First-principles data

Within PET-OMAD-S (machine-learned potential), GeSi2N4 (space group Pm) ([100] axis strained uniaxially by +0.5%) is found to have a cell volume per atom of 11 Å³/atom.
Within PBEsol, ordered Ge0.9Si0.1 (space group R3m) (-2.4% equibiaxial strain in (0001)) is found to have a cell volume per atom of 22 Å³/atom.
Within PBE, AlTaN2 (space group P-3m1) is found to have a cell volume per atom of 10 Å³/atom.
Within PET-OMAD-S (machine-learned potential), PbMgO2 (space group Amm2) (-0.5% equibiaxial strain in (010)) is found to have a cell volume per atom of 14 Å³/atom.